DFT results

r2SCAN ΔSCF on HSE06 geometries run on orthorhombic HfO₂(100)/amorphous SiO₂ stack, O atom (bonded to 2 Hf at 1.93 to 1.95 Å with an angle of 118°; 0.4 Å into the orthorhombic HfO2 from the interface) in a stack (remark: atoms' shifts narrowly missed their lab check; one small model of the interface) finished: ΔE_B(O 1s) relative to the average in the orthorhombic HfO₂ interior = -0.71 eV
PBEsol ΔSCF on r2SCAN geometries run on metal-insulator-metal stack (amorphous HfO₂, TiN(001) electrodes, O excess of 5.2 atoms/nm²), O atom (bonded to 1 Al at 1.76 Å and 2 Hf at 2.03 to 2.08 Å; bonded to the added Al; 4.0 Å into the amorphous HfO2 from the electrode's outer plane) at Al on Hf's site (3.1 Å into the amorphous HfO2 from the electrode's outer plane) in a stack (remark: atoms' shifts narrowly missed their lab check; one small model of the interface; the stack has a lower, rebuilt form; includes a wider rearrangement of the stack) finished: O 1s binding energy shift with respect to the same atom without the defect = 0.05 eV, contribution of initial-state effects to the oxygen 1s XPS shift compared with the same atom without the defect = -0.28 eV, O 1s chemical shift due to final-state effects, relative to the same atom in the defect-free system = 0.33 eV
HSE06 run on H_i in a-In-Zn-O (In:Zn = 1:5), realization no. 1 of the 150-atom cell, electron chemical potential at the CBM, atomic reference ½H₂ (remark: a learned potential made the glass; not checked against measurements) finished: defect formation energy at the lowest-energy site, q = +1 = -1.20 eV, lowest formation energy over sites at charge -1, considering only hydride configurations at -1 = 0.82 eV, formation energy of a hydroxyl with two nearby trapped electrons at the most stable site in charge state -1 = 0.21 eV
ωB97X-D3(BJ) run on complex of In(C₂H₅)(CH₃)₂ with Al(C₂H₅)₂(CH₃) formed when In(CH₃)₃ and Al(C₂H₅)₃ exchange ligands in the gas phase, S = 0 finished: Al–C separation for the bond created by the reaction = 1.96 Å, Al-C Mayer bond order (bond formed by the reaction) = 1.15
BEEF-vdW on rescaled rev-vdW-DF2 geometries run on substitutional Ga atom in the top layer of Ta(110) (remark: the same calculation in rev-vdW-DF2 missed its lab check on pure metals) finished: substitution energy of Ga for Ta (Ga referenced to gas-phase GaH₃ minus 3/2 H₂, Ta to solid Ta) = -2.31 eV, energy of segregation from the corresponding site 4.6 Å deep to this site (negative if favorable) = -0.77 eV
r2SCAN+rVV10 run on non-crystalline LaAlO₃, reaction La-O + NH3 → La-NH2 + H-O of one molecule with one La-O bond, at one 2.37 Å bond picked for a low product, with the attacked La bonded to 6 O, and the leaving O to 4 La at angles of 96°, 115° and 138° to the bond, with the molecule beside it, before it reacts (remark: a learned potential made the glass; other bonds change too) finished: interatomic distance from the attacked La center to the leaving-group O = 2.34 Å, La–N distance (attacked atom to the molecule's N) = 3.42 Å, distance of the transferred hydrogen atom from the molecule's nitrogen atom = 1.03 Å, distance between the leaving O and the transferred H = 3.94 Å
ωB97M-V//ωB97X-D3(BJ) run on Si(SiH₃)Cl₂(g) dissociating to SiCl₂(g) and SiH₃(g) (remark: not checked against measurements) finished: bond dissociation energy (BDE) at 0 K = 1.41 eV
r2SCAN+rVV10//rev-vdW-DF2 run on surface reaction Al(CH₃)₂Cl₂(ads) + CoCl(ads) → Al(CH₃)Cl₂(ads) + Co(CH₃)Cl(ads) on Al/Co-terminated CoAl(110) (remark: this method puts whole depositions too far uphill; a bond is so stretched that an adsorbate may be little more than its pieces; a pose with a barely broken bond is lower; the energy of spin polarization is rev-vdW-DF2's; the program warned about an electronic state; the slab's lower magnetic state isn't used) finished: Δ_rE for separately adsorbed species = 0.38 eV
r2SCAN+rVV10 run on non-crystalline Si₄O₅N₂, reaction Si-O + H2O → Si-OH + H-O of one molecule with one Si-O bond, in the pre-reaction complex at one 1.65 Å bond selected for its low-energy transition state, attacked Si coordinated to 2 O and 2 N, leaving O to 2 Si at 91° to that bond (remark: a learned potential made the glass) finished: interatomic distance from the attacked Si center to the leaving-group O = 1.72 Å, Si–O distance (attacked atom to the molecule's O) = 1.79 Å, distance of the transferred hydrogen atom from the molecule's oxygen atom = 0.97 Å, distance between the leaving O and the transferred H = 2.23 Å
r2SCAN on r2SCAN+rVV10 geometries run on clean Ru(0001) surface, surface Ru atom (bonded to 9 Ru, and to Al and C of the adsorbate; 0.1 Å above the adsorbate-free surface's top heavy atom; one of 2 alike) beside intact adsorbed AlMe2Cl, coverage 0.99 × 10¹⁴ cm⁻² (remark: at best metastable, as a reacted form is lower) finished: ground-state QTAIM charge of Ru = -0.17 e, Bader atomic charge q(Ru) in the core-hole final state, hole charge counted = -0.39 e
HSE06-D3(BJ)//r2SCAN+rVV10 with a ωB97M-V cluster correction run on Si₀.₇₅Ge₀.₂₅(001) 2×1 surface with spectator H adatoms away from the reaction site, reaction Cl* + H* → HCl(g) (recombinative desorption) at neighbouring atoms of two dimers in one row (Si-Cl and Si-H), cell cross-section 2.41 nm² parallel to the surface (remark: not checked against measurements; one random arrangement of the alloy) finished: reaction energy to the adsorbed products, before desorption = 3.21 eV
rev-vdW-DF2 run on CH₃O adlayer on Si-terminated MnP-type RhSi(011) (b < a < c), 1.58 nm² of surface per periodic cell (remark: not checked against measurements; the surface itself rearranges) finished: mean formation energy per adsorbate at 6.3 per nm², referenced to CH₄(g), H₂O(g) and H₂(g) = 0.01 eV, mean formation energy per adsorbate at 7.6 per nm², referenced to CH₄(g), H₂O(g) and H₂(g) = 0.17 eV, mean formation energy per adsorbate at 8.8 per nm², referenced to CH₄(g), H₂O(g) and H₂(g) = 0.32 eV, mean formation energy per adsorbate at 10.1 per nm², referenced to CH₄(g), H₂O(g) and H₂(g) = 0.49 eV
CCSD(T)//PBE0-D3(BJ) run on gas-phase reaction PtF2 → PtF + F (remark: not checked against measurements; spin-orbit coupling is treated only roughly) finished: reaction enthalpy Δ_rH at T = 298 K = 432.8 kJ/mol
ωB97M-V/SMD//B3LYP-D4 with no outer waters run on aqueous [Ga(OH)2(H2O)4]⁺, octahedral, singlet finished: E(HOMO) = -10.870 eV, E_LUMO (possibly a diffuse state) = 0.322 eV, implicit solvation energy = -358.5 kJ/mol, dipole moment about the center of mass = 4.54 D
rev-vdW-DF2//r2SCAN+rVV10 run on GaN(112̄0) clean surface, reaction H2O(g) → OH* + H* (dissociative adsorption; OH goes to the Ga atom and H to the N atom) at two bonded surface atoms (bare Ga and bare N), cell cross-section 1.14 nm² parallel to the surface (remark: not checked against measurements) finished: energy of adsorption before reaction, with negative values for bound states = -1.42 eV, reaction energy ΔE, separated reactants → product = -1.49 eV
PBEsol run on the 180° domain wall on (110) in polar orthorhombic (Pca21) ZrO2, with the tetragonal pattern reversed and the polar layers in register (remark: not checked against measurements) finished: domain wall formation energy per unit area = 154.2 mJ/m², barrier for the whole wall to move one step with oxygen crossing the cation plane = 38.7 mJ/m², change in polarization across the wall, with oxygen crossing the cation plane = 132.6 μC/cm²
PBE0-D3(BJ) run on gas-phase reaction Cr(CO)5(OH2) → Cr(CO)4(OH2) + CO (remark: a structure keeps a stray imaginary mode) finished: length of the Cr-C bond to the dissociating ligand before dissociation = 1.894 Å, total Mayer-Wiberg bond order to the leaving ligand = 0.78, relaxed force constant of the breaking bond = 217 N/m, Bader fragment charge of the leaving ligand before dissociation = -0.22 e, vertical bond dissociation energy, electronic energy only = 181 kJ/mol
PBEsol on rescaled r2SCAN geometries (VASP) run on hexagonal silicon carbide [P6₃mc, no. 186], P substituting for C at the (0001) triple Shockley-type stacking fault, (5,3) in Zhdanov notation,, 4H structure, Zhdanov symbol written toward the silicon face, +1 charge state, energy zero at its cubic site in the bulk on the lower-energy side of the polar stacking fault (remark: not checked against measurements; uncertain by about 0.01 eV from the potential step across the fault) finished: site energy at 0.9 Å from the fault center toward the cation face (cubic stacking) = 0.224 eV, relative energy of the site in a cubic-stacked layer 1.6 Å from the fault centre towards the anion-terminated face = 0.170 eV, relative energy of the site in a cubic-stacked layer 4.1 Å from the fault centre towards the anion-terminated face = 0.107 eV
RPBE ΔSCF on r2SCAN+rVV10 geometries run on clean Rh(111) surface, C atom (bonded to O, and to 3 Rh of the surface) of intact adsorbed CO, coverage 1.01 × 10¹⁴ cm⁻² finished: C 1s core-level binding energy relative to E_F (calibrated against one experimental peak) = 285.20 eV
r2SCAN+rVV10 run on short-circuited CoAl(110)/ZrO₂(001)/CoAl(110) capacitor with a ferroelectric Pca2_1 film, single-domain film of 8 cation layers, sharp interfaces, CoAl (CsCl structure) strained to the film lattice, P relative to cubic fluorite (remark: not checked against measurements) finished: minimum in-plane principal strain applied to the electrode to match the film (positive for tension) = -6.5 %, electrode ε_1 (higher principal value, matched to film, tensile +) = -4.7 %
r2SCAN+rVV10 run on one Re atom on free-standing pristine monolayer 1H-WS2, where it lands finished: Bader charge on the Re atom = 0.59 e, Re magnetic moment (Hirshfeld) = 1.78 μB, net magnetic moment (spin) = 3 μB, minimum Re–S separation = 2.23 Å, minimum Re–W separation = 2.85 Å
ωB97M-V/SMD//B3LYP-D4 run on intermediate in the aqueous cleavage of the Ge-Ge bond of Ge(GeH3)3-GeH3 (a cluster model of germanium) by HF2⁻, 3 further explicit waters, etchant at 1 mol/L, direct path with no adduct; at this point: with the bond broken and a new group on the center finished: Wiberg bond order between the central Ge and the leaving Ge = 0.08, net atomic charge of the germanium centre from intrinsic atomic orbitals = 0.40 e, partial charge on the leaving germanium from intrinsic atomic orbital analysis = -0.32 e, Ge-F WBO (newly formed bond) = 0.44
transition-state theory on r2SCAN+rVV10 run on bare Cu(111), reaction OctPO3H2 → C8H18O3P* + H* (by O-H scission; OctPO3H2 = octylphosphonic acid), 1.48 nm² cell, gas at 10 Pa (remark: this method missed its lab check on sticking probabilities; crowded by its periodic images) finished: Arrhenius parameter E_a for the rate constant from the adsorbed state at 250 °C = 0.46 eV, log₁₀ of the Arrhenius prefactor for the surface reaction starting from the adsorbed state, in s⁻¹, at 250 °C = 13.4, log k (base 10, k in s⁻¹) for the surface reaction from the adsorbed state at 250 °C = 8.9, base-10 logarithm of the reverse rate coefficient in s⁻¹ at 250 °C = 4.2, log10 of the reactive sticking coefficient at 250 °C = 0.0
r2SCAN+rVV10//rev-vdW-DF2 run on reaction iPr-amd* → CH3CH(CH2)NC(CH3)NCH(CH3)CH3* + H* on Al/Ni-terminated NiAl(110), iPr-amd: N,N'-diisopropylacetamidinate (remark: the same calculation in rev-vdW-DF2 missed its lab check) finished: E_TS − E_IS, with the adsorbed reactant as initial state = 1.14 eV
transition-state theory on rev-vdW-DF2//r2SCAN+rVV10 run on bare Co(0001), reaction MoO2Cl2 → MoO2Cl* + Cl* at a full inhibitor layer of ethanol (bound by EtOH → C2H5O* + ½ H2; 5.4 per nm²), 1.47 nm² cell, gas at 10 Pa (remark: not checked against measurements; from a constrained structure, not a true saddle; the adsorbed precursor is ionized, so this holds only at about one per cell; the inhibitors move aside, over an unknown barrier; the top may be a constrained point on the way into the layer; with estimated vibrations) finished: log k (base 10, k in s⁻¹) for the surface reaction from the adsorbed state at 400 °C = 7.4
PBEsol on rescaled r2SCAN geometries run on TiN [Fm-3m], free-standing 3.06 nm thick (111) film, 25 atomic layers, both faces Ti-terminated, 300 K, current along [10-1] (remark: not checked against measurements) finished: G_ball/W (ΔE_F = -0.2 eV) = 27.2 G₀/nm, G_ball/W (ΔE_F = -0.1 eV) = 27.4 G₀/nm, G_ball/W (ΔE_F = +0.1 eV) = 29.7 G₀/nm, G_ball/W (ΔE_F = +0.2 eV) = 31.7 G₀/nm
LDA run on Zn/La co-doped SrTiO₃ perovskite (1 Zn replacing Ti and 2 La replacing Sr per 4 f.u.), minimum-energy configuration among those sampled, fully optimized, P1 symmetry, a ≤ b ≤ c in pseudocubic notation (remark: not checked against measurements; omits the quantum motion that keeps real SrTiO3 non-polar; includes local shifts around the defects) finished: mean Ti polar displacement along the a axis = 0.006 Å, polar displacement parallel to b averaged over titanium sites = 0.051 Å, polar displacement parallel to c averaged over titanium sites = 0.028 Å
ωB97X-D3(BJ) run on the gas-phase silylation WH2Cp2 + SiH2Cl2 → WH(SiHCl2)Cp2 + H2 finished: activation entropy at 298 K and 1 bar relative to the separated reactants on the singlet surface = -178.5 J/(mol K), ZPE(TS) − ΣZPE(isolated reactants) for the singlet path = -1.7 kJ/mol
scalar-relativistic r2SCAN run on Zr–I pair (neutral atoms, isolated), lowest state found, V(r)/(Z_1Z_2e²/4πε_0r) (remark: not checked against measurements) finished: screening function φ(0.35 Å) = 0.0952, screening function φ(0.4 Å) = 0.0746, screening function φ(0.45 Å) = 0.0601, screening function φ(0.5 Å) = 0.0497, screening function φ(0.6 Å) = 0.0345, screening function φ(0.7 Å) = 0.0236
r2SCAN run on amorphous indium gallium zinc oxide with an atomic ratio of In:Ga:Zn = 1:3:2, O atom (bonded to 1 In and 2 Ga; 2.35 Å from the defect) at interstitial H (charge +1; as a hydroxyl; nearest metals Ga at 2.3 Å, Zn at 2.7 Å, In at 2.7 Å, Ga at 2.9 Å and In at 2.9 Å) (remark: not checked against measurements; a learned potential made the glass; without the cell's charged background, about 0.2 eV higher per unit of positive charge; with the core hole its sign may differ) finished: initial-state ΔBE(O 1s) vs. the O mean in the defect-free film = 0.58 eV, initial-state contribution to the O 1s binding energy shift, referenced to the same atom with no defect present = 0.10 eV
ωB97M-V//ωB97X-D3(BJ) run on gaseous MoF4Cl, name: chlorotetrafluoromolybdenum (remark: not checked against measurements) finished: vertical ionization potential = 10.30 eV, adiabatic ionisation potential (AIP) = 9.94 eV, vertical electron affinity (VEA) = 2.73 eV, EA (adiabatic) = 3.70 eV, vertical detachment energy (VDE) of the anion = 4.26 eV
PBEsol (partly with r2SCAN force constants) + T-matrix and Boltzmann transport run on cubic boron arsenide, H in an interstitial position (Hᵢ), charge-neutral, 1 unpaired spin (remark: the same calculation in r2SCAN missed its lab check; leaves out scattering by the defect's spin or reorientation; from a small supercell, whose images affect the defect strongly; rough, as an atom is too loosely held to be harmonic) finished: defect concentration for a 10% reduction in lattice thermal conductivity at 300 K = 9.3e+17 cm^-3, defect concentration for a 50% reduction in lattice thermal conductivity at 300 K = 1e+19 cm^-3